Simulation summary

formula	space group	theory	result
Ba2Rh2Sn2N	C2/m, no. 12	r²SCAN	absorption of a small sphere in water (400 to 700 nm) 21 μm²/μm³; absorption of a small sphere in water (700 to 1350 nm) 7.9 μm²/μm³
Sc6Co5Pt	Cmmm, no. 65	r²SCAN	shear modulus 66.0 GPa; Young's modulus 165 GPa; Poisson ratio 0.25; density 6.59 g/cm³; hydrostatic bulk modulus 108 GPa; universal anisotropy index 0.01
F (fluorine)	Cmce, no. 64	HSE	computed band gap 6.19 eV
Os3Be17	Im-3, no. 204	r²SCAN	computed band gap 0.00 eV
Sr6IrPd	C2/m, no. 12	r2SCAN+rVV10	bulk modulus 18 GPa
Sr2NiCu6Zn	C2/m, no. 12	r²SCAN	states at the Fermi level 0.45 per eV per atom
NiIrGa	Cm, no. 8	r²SCAN	states at the Fermi level per eV per atom of its element (Ni 3d) 0.69; states at the Fermi level per eV per atom of its element (Ir 5d) 0.57; states at the Fermi level per eV per atom of its element (Ga 4s) 0.027; states at the Fermi level per eV per atom of its element (Ga 4p) 0.11
Ba2AcPaN4	P2/m, no. 10	r²SCAN	volume 20.1 Å³ per atom
Hf4Ni3Ir	Pm, no. 6	r²SCAN	states at Fermi level with spin-orbit coupling 0.64 per eV per atom; cohesive energy with spin-orbit coupling 6.16 eV/atom
Cs2AgPuCl6	Fm-3m, no. 225	r2SCAN+U	energy above hull 0.0 meV/atom; density 4.29 g/cm³
NiPt2Cu4	P1, no. 1	r²SCAN	magnetisation 0.082 T; spin polarisation at Fermi level -43 %
Pr(NH2SO3)3·2H2O	P-1, no. 2	r2SCAN+rVV10	hole density of states mass 14 m_e; effective density of valence states at 300 K 1.4e+21 per cm³; distance to the next valence band 0.01 eV
MoO2IBr	Cc, no. 9	r2SCAN+rVV10 shifted to the HSE06 gap	refractive index at long wavelengths 3.36; electronic permittivity 11.3; refractive index at 589 nm 2.62; birefringence at long wavelengths 1.470; birefringence at 589 nm 0.022; onset of direct absorption at 1 per μm 1.06 eV
RuOsTe4	P2/m, no. 10	r²SCAN	electron mass (along [101]) 0.36 m_e; electron mass (along b) 1.1 m_e; electron mass (at 11° from [10−1]) 4.9 m_e
La2CoN	Immm, no. 71	r2SCAN+rVV10	volume 23.9 Å³ per atom
LaCu3Ni4O12	Im-3	r2SCAN+U	unscreened plasma energy of free electrons 2.45 eV; sunlight absorbed by an opaque piece 62 %; daylight through a 10 nm film 57 %; mean interband ε2 from 800 to 2500 nm 14
LaBiS3	P21/c, no. 14	r2SCAN+rVV10	energy of formation -1.42 eV per atom
TiTaSbO6	P-31c	r²SCAN	energy above hull 107 meV/atom; cohesive energy 6.20 eV/atom; density 6.61 g/cm³; formation energy with spin-orbit coupling -2.610 eV/atom
MgAu5Zn4	P4/mmm	r²SCAN	mean interband ε2 from 800 to 2500 nm 23
LaZn3	Pmmn, no. 59	r²SCAN	permittivity at 633 nm (ε1) -1.4; permittivity at 633 nm (ε2) 19
Tl2NiCl2F2	C2/m, no. 12	r2SCAN+U+rVV10	volume 20.9 Å³ per atom
Sr2ScAlO5	Ima2, no. 46	r²SCAN	elastic constant (C11) 188 GPa; elastic constant (C12) 70.4 GPa; elastic constant (C13) 58.5 GPa; elastic constant (C22) 238 GPa; elastic constant (C23) 85.8 GPa; elastic constant (C33) 248 GPa
K2TiS3	C2/c, no. 15	r2SCAN+rVV10	bulk modulus 31 GPa
V3Cr2Fe	P4/mmm, no. 123	r²SCAN	volume 12.7 Å³ per atom